First-principles data

Q: What does r2SCAN with half a core hole give for an O atom (neighbours Ga at 1.86 Å (which has 4 O), Ga at 1.88 Å (4 O), Zn at 1.95 Å (4 O); 2.94 Å from the defect) at an O vacancy (charge +2; the missing O was bonded to 2 Ga and 1 Zn; nearest metals Ga at 2.3 Å, Ga at 2.5 Å, Ga at 2.6 Å, Zn at 3.1 Å and Ga at 3.4 Å) in a-Ga-Zn-O (cation ratio Ga:Zn = 2:1) (broadening of 1 eV, energy axis shifted so the ZnO peak matches experiment) (remark: such values missed their lab check; a learned potential made the glass)?
A: The onset of the O K-edge absorption (where the cross-section reaches 0.25 Mb) is 532.47 eV, the centroid of the O K-edge absorption (over 528 to 548 eV) is 539.24 eV, the peak energy of the O K-edge absorption (1st of 3 peaks) is 534.7 eV, the peak energy of the O K-edge absorption (2nd of 3 peaks) is 537.2 eV and the peak energy of the O K-edge absorption (3rd of 3 peaks) is 539.8 eV.

Q: What does LAK with a full core hole on r2SCAN geometries give for an O atom (neighbours Ga at 1.84 Å (which has 4 O), Ga at 1.93 Å (5 O), Zn at 1.97 Å (4 O)) in a-Ga-Zn-O (cation ratio Ga:Zn = 5:1) (sample 4, generated by quenching, no defect introduced, smeared by 1 eV, energy axis anchored to the peak position measured for ZnO) (remark: such values missed their lab check; a learned potential made the glass)?
A: The onset of the O K-edge absorption (where the cross-section reaches 0.25 Mb) is 532.52 eV, the centroid of the O K-edge absorption (over 528 to 548 eV) is 538.63 eV, the peak energy of the O K-edge absorption (1st of 5 peaks) is 534.1 eV, the peak energy of the O K-edge absorption (2nd of 5 peaks) is 535.7 eV, the peak energy of the O K-edge absorption (3rd of 5 peaks) is 538.5 eV and the peak energy of the O K-edge absorption (4th of 5 peaks) is 541.4 eV.

Task: estimate the LAK with a full core hole on r2SCAN geometries result for the O atom (of those within 4 Å) whose 1s level changes most at an O vacancy (charge 0) in amorphous Ga-Zn oxide (Ga:Zn = 1:1) (remark: such values missed their lab check; a learned potential made the glass; some sites include a lasting rearrangement of the glass).
Answer: onset of the O K-edge absorption (where the cross-section reaches 0.25 Mb, with 1 eV broadening, calibrated to ZnO's measured peak, mean over the 4 sites where it's bonded to 3 Ga) 532.67 eV, onset of the O K-edge absorption (where the cross-section reaches 0.25 Mb, with 1 eV broadening, calibrated to ZnO's measured peak, mean over the 6 sites where it's bonded to 1 Ga and 2 Zn) 531.78 eV, onset of the O K-edge absorption (where the cross-section reaches 0.25 Mb, with 1 eV broadening, calibrated to ZnO's measured peak, mean over the 5 sites where it's bonded to 1 Ga and 3 Zn) 532.10 eV, centroid of the O K-edge absorption (over 528 to 548 eV, with 1 eV broadening, calibrated to ZnO's measured peak, mean over 32 sites) 538.67 eV, centroid of the O K-edge absorption (over 528 to 548 eV, with 1 eV broadening, calibrated to ZnO's measured peak, lowest of 32 sites) 538.31 eV and centroid of the O K-edge absorption (over 528 to 548 eV, with 1 eV broadening, calibrated to ZnO's measured peak, highest of 32 sites) 539.04 eV

Q: What does r2SCAN with half a core hole give for an O atom (neighbours Ga at 1.97 Å (which has 4 O), Ga at 2.10 Å (5 O), In at 2.12 Å (6 O), In at 2.23 Å (7 O); 1.89 Å from the defect) at an O vacancy (charge +2; the missing O was bonded to 2 In and 1 Ga; nearest metals Ga at 2.0 Å, In at 2.3 Å, In at 2.5 Å, Ga at 2.7 Å and In at 3.0 Å) in a-In-Ga-O (cation ratio In:Ga = 2:1) (broadening of 1 eV, energy axis shifted so the ZnO peak matches experiment) (remark: such values missed their lab check; a learned potential made the glass)?
A: The onset of the O K-edge absorption (where the cross-section reaches 0.25 Mb) is 532.21 eV, the centroid of the O K-edge absorption (over 528 to 548 eV) is 538.63 eV, the peak energy of the O K-edge absorption (1st of 2 peaks) is 535.2 eV and the peak energy of the O K-edge absorption (2nd of 2 peaks) is 540.0 eV.

Task: estimate the r2SCAN with a full core hole result for an O atom (neighbours Ga at 1.80 Å (which has 4 O), Zn at 1.87 Å (4 O), Zn at 1.99 Å (3 O)) in amorphous oxide with a metal composition of In:Ga:Zn = 1:3:2 (sample 8, generated by quenching, no defect introduced, smeared by 1 eV, energy axis anchored to the peak position measured for ZnO) (remark: such values missed their lab check; a learned potential made the glass).
Answer: onset of the O K-edge absorption (where the cross-section reaches 0.25 Mb) 532.35 eV, centroid of the O K-edge absorption (over 528 to 548 eV) 538.72 eV, peak energy of the O K-edge absorption (1st of 3 peaks) 534.2 eV, peak energy of the O K-edge absorption (2nd of 3 peaks) 537.2 eV and peak energy of the O K-edge absorption (3rd of 3 peaks) 544.9 eV

Q: What does LAK with a full core hole on r2SCAN geometries give for the mean spectrum of 8 random O atoms in amorphous In-Ga-Zn oxide (In:Ga:Zn = 2:1:2) (defect-free, quenched sample 5, 1 eV broadening, energy scale calibrated to ZnO's measured peak) (remark: such values missed their lab check; a learned potential made the glass)?
A: The onset of the O K-edge absorption (where the cross-section reaches 0.25 Mb) is 531.77 eV, the centroid of the O K-edge absorption (over 528 to 548 eV) is 538.44 eV and the peak energy of the O K-edge absorption (the only peak) is 534.0 eV.

Task: estimate the r2SCAN with half a core hole result for an O atom (neighbours Ga at 1.89 Å (which has 4 O), Ga at 1.91 Å (4 O), Zn at 1.95 Å (4 O); 2.12 Å from the defect) at an O vacancy (charge +2; the missing O was bonded to 2 In and 1 Ga; nearest metals Ga at 2.0 Å, In at 2.4 Å, Zn at 2.8 Å, Ga at 2.8 Å and In at 2.8 Å) in reduced-density amorphous InGaZnO4 (ρ = 4.75 g cm⁻³) (broadening of 1 eV, energy axis shifted so the ZnO peak matches experiment) (remark: such values missed their lab check; a learned potential made the glass; includes a lasting rearrangement of the glass).
Answer: onset of the O K-edge absorption (where the cross-section reaches 0.25 Mb) 532.20 eV, centroid of the O K-edge absorption (over 528 to 548 eV) 538.84 eV, peak energy of the O K-edge absorption (1st of 3 peaks) 534.9 eV, peak energy of the O K-edge absorption (2nd of 3 peaks) 537.3 eV and peak energy of the O K-edge absorption (3rd of 3 peaks) 540.7 eV

Task: estimate the LAK with a full core hole on r2SCAN geometries result for an O atom (neighbours In at 2.12 Å (which has 6 O), In at 2.19 Å (5 O), In at 2.27 Å (6 O)) in amorphous In-Zn oxide (In:Zn = 5:1) (defect-free, quenched sample 4, 1 eV broadening, energy scale calibrated to ZnO's measured peak) (remark: such values missed their lab check; a learned potential made the glass).
Answer: onset of the O K-edge absorption (where the cross-section reaches 0.25 Mb) 530.73 eV, centroid of the O K-edge absorption (over 528 to 548 eV) 537.82 eV, peak energy of the O K-edge absorption (1st of 3 peaks) 532.5 eV, peak energy of the O K-edge absorption (2nd of 3 peaks) 537.9 eV and peak energy of the O K-edge absorption (3rd of 3 peaks) 542.6 eV

Q: What does r2SCAN with half a core hole give for an O atom (neighbours Ga at 1.85 Å (which has 4 O), Ga at 1.87 Å (4 O), In at 2.19 Å (6 O)) in a-In-Ga-O (cation ratio In:Ga = 1:5) (sample 5, generated by quenching, no defect introduced, smeared by 1 eV, energy axis anchored to the peak position measured for ZnO) (remark: such values missed their lab check; a learned potential made the glass)?
A: The onset of the O K-edge absorption (where the cross-section reaches 0.25 Mb) is 532.71 eV, the centroid of the O K-edge absorption (over 528 to 548 eV) is 538.77 eV, the peak energy of the O K-edge absorption (1st of 4 peaks) is 534.9 eV, the peak energy of the O K-edge absorption (2nd of 4 peaks) is 537.6 eV, the peak energy of the O K-edge absorption (3rd of 4 peaks) is 539.3 eV and the peak energy of the O K-edge absorption (4th of 4 peaks) is 544.1 eV.

Task: estimate the r2SCAN with half a core hole result for an O atom (neighbours In at 2.12 Å (which has 5 O), In at 2.22 Å (6 O), In at 2.26 Å (6 O), In at 2.26 Å (6 O); 2.33 Å from the defect) at an O vacancy (charge +2; the missing O was bonded to 2 In and 1 Ga; nearest metals Ga at 2.3 Å, In at 2.5 Å, In at 2.5 Å, Ga at 2.6 Å and In at 2.9 Å) in a-In-Ga-O (cation ratio In:Ga = 3:1) (broadening of 1 eV, energy axis shifted so the ZnO peak matches experiment) (remark: such values missed their lab check; a learned potential made the glass).
Answer: onset of the O K-edge absorption (where the cross-section reaches 0.25 Mb) 531.51 eV, centroid of the O K-edge absorption (over 528 to 548 eV) 538.23 eV, peak energy of the O K-edge absorption (1st of 2 peaks) 533.9 eV and peak energy of the O K-edge absorption (2nd of 2 peaks) 540.0 eV

Q: What does r2SCAN with a full core hole give for an O atom (of a hydroxyl; neighbours Ga at 1.97 Å (which has 5 O), In at 2.22 Å (6 O), In at 2.47 Å (6 O); H at 0.975 Å; 0.97 Å from the defect) at interstitial H (charge +1; as a hydroxyl; nearest metals Ga at 2.4 Å, In at 2.6 Å, Ga at 2.7 Å, Ga at 2.7 Å and In at 3.2 Å) in amorphous oxide with a metal composition of In:Ga:Zn = 3:2:1 (broadening of 1 eV, energy axis shifted so the ZnO peak matches experiment) (remark: such values missed their lab check; a learned potential made the glass)?
A: The onset of the O K-edge absorption (where the cross-section reaches 0.25 Mb) is 533.61 eV, the centroid of the O K-edge absorption (over 528 to 548 eV) is 539.47 eV, the peak energy of the O K-edge absorption (1st of 2 peaks) is 537.1 eV and the peak energy of the O K-edge absorption (2nd of 2 peaks) is 540.1 eV.

Task: estimate the r2SCAN with a full core hole result for an O atom (neighbours Zn at 1.92 Å (which has 4 O), Ga at 2.06 Å (5 O), In at 2.11 Å (6 O), In at 2.12 Å (6 O)) in amorphous In-Ga-Zn oxide (In:Ga:Zn = 3:1:2) (defect-free, quenched sample 7, 1 eV broadening, energy scale calibrated to ZnO's measured peak) (remark: such values missed their lab check; a learned potential made the glass).
Answer: onset of the O K-edge absorption (where the cross-section reaches 0.25 Mb) 532.15 eV, centroid of the O K-edge absorption (over 528 to 548 eV) 538.94 eV, peak energy of the O K-edge absorption (1st of 3 peaks) 533.7 eV, peak energy of the O K-edge absorption (2nd of 3 peaks) 538.8 eV and peak energy of the O K-edge absorption (3rd of 3 peaks) 546.1 eV

Task: estimate the r2SCAN with a full core hole result for a random O atom in amorphous oxide with a metal composition of In:Ga:Zn = 1:1:2 (defects: none) (remark: such values missed their lab check; a learned potential made the glass).
Answer: onset of the O K-edge absorption (where the cross-section reaches 0.25 Mb, with 1 eV broadening, calibrated to ZnO's measured peak, mean over the 3 sites where it's bonded to 1 Ga and 3 Zn) 532.49 eV, onset of the O K-edge absorption (where the cross-section reaches 0.25 Mb, with 1 eV broadening, calibrated to ZnO's measured peak, mean over the 5 sites where it's bonded to 2 In, 1 Ga and 1 Zn) 532.22 eV, onset of the O K-edge absorption (where the cross-section reaches 0.25 Mb, with 1 eV broadening, calibrated to ZnO's measured peak, mean over the 6 sites where it's bonded to 2 In and 2 Zn) 531.69 eV, onset of the O K-edge absorption (where the cross-section reaches 0.25 Mb, with 1 eV broadening, calibrated to ZnO's measured peak, mean over the 3 sites where it's bonded to 3 In and 1 Zn) 531.54 eV, onset of the O K-edge absorption (where the cross-section reaches 0.25 Mb, with 1 eV broadening, calibrated to ZnO's measured peak, mean over the 7 sites where it's bonded to 1 In, 1 Ga and 1 Zn) 531.93 eV and onset of the O K-edge absorption (where the cross-section reaches 0.25 Mb, with 1 eV broadening, calibrated to ZnO's measured peak, mean over the 6 sites where it's bonded to 1 In, 1 Ga and 2 Zn) 532.26 eV

Q: What does r2SCAN with a full core hole give for an O atom (of a hydroxyl; neighbours Zn at 1.93 Å (which has 4 O), Zn at 2.01 Å (4 O); H at 0.970 Å; 0.97 Å from the defect) at interstitial H (charge +1; as a hydroxyl; nearest metals Zn at 2.5 Å, Zn at 2.7 Å, Zn at 2.8 Å, Ga at 2.8 Å and Ga at 3.1 Å) in a-Ga-Zn-O (cation ratio Ga:Zn = 1:2) (broadening of 1 eV, energy axis shifted so the ZnO peak matches experiment) (remark: such values missed their lab check; a learned potential made the glass; includes a lasting rearrangement of the glass)?
A: The onset of the O K-edge absorption (where the cross-section reaches 0.25 Mb) is 533.36 eV, the centroid of the O K-edge absorption (over 528 to 548 eV) is 539.39 eV, the peak energy of the O K-edge absorption (1st of 2 peaks) is 537.5 eV and the peak energy of the O K-edge absorption (2nd of 2 peaks) is 544.3 eV.

Q: What does r2SCAN with a full core hole give for a random O atom in a-In-Zn-O (cation ratio In:Zn = 2:1) (defects: none) (remark: such values missed their lab check; a learned potential made the glass)?
A: The onset of the O K-edge absorption (where the cross-section reaches 0.25 Mb, with 1 eV broadening, calibrated to ZnO's measured peak, mean over 64 sites) is 531.56 eV, the onset of the O K-edge absorption (where the cross-section reaches 0.25 Mb, with 1 eV broadening, calibrated to ZnO's measured peak, lowest of 64 sites) is 530.81 eV, the onset of the O K-edge absorption (where the cross-section reaches 0.25 Mb, with 1 eV broadening, calibrated to ZnO's measured peak, highest of 64 sites) is 532.76 eV, the scatter (1σ) of the onset of the O K-edge absorption (over 64 sites) is 0.33 eV, the onset of the O K-edge absorption (where the cross-section reaches 0.25 Mb, with 1 eV broadening, calibrated to ZnO's measured peak, mean over the 4 sites where it's bonded to 2 In and 1 Zn) is 531.10 eV and the onset of the O K-edge absorption (where the cross-section reaches 0.25 Mb, with 1 eV broadening, calibrated to ZnO's measured peak, mean over the 9 sites where it's bonded to 2 In and 2 Zn) is 531.64 eV.

Q: What does LAK with a full core hole on r2SCAN geometries give for an O atom (neighbours Zn at 2.04 Å (which has 4 O), In at 2.12 Å (5 O), In at 2.16 Å (6 O), In at 2.25 Å (6 O)) in amorphous In-Zn oxide (In:Zn = 1:2) (defect-free, quenched sample 1, 1 eV broadening, energy scale calibrated to ZnO's measured peak) (remark: such values missed their lab check; a learned potential made the glass)?
A: The onset of the O K-edge absorption (where the cross-section reaches 0.25 Mb) is 531.72 eV, the centroid of the O K-edge absorption (over 528 to 548 eV) is 538.19 eV, the peak energy of the O K-edge absorption (1st of 2 peaks) is 534.0 eV and the peak energy of the O K-edge absorption (2nd of 2 peaks) is 538.1 eV.